First-principles data

| crystal | case | method | remark | activation energy relative to the separately adsorbed reactants [eV] |
|---|---|---|---|---|
| the reaction Me-amd* + H2O* → HMe-amd* + OH* on Ru(0001) | HMe-amd: N,N'-dimethylacetamidine, Me-amd: N,N'-dimethylacetamidinate | rev-vdW-DF2 | this method missed its lab check | 0.18 |
| *CH2C + *O → *CHC + *OH on Mo(110) | - | optB88-vdW//rev-vdW-DF2 | the same calculation in rev-vdW-DF2 missed its lab check; only an estimate, as no saddle converged | 1.14 |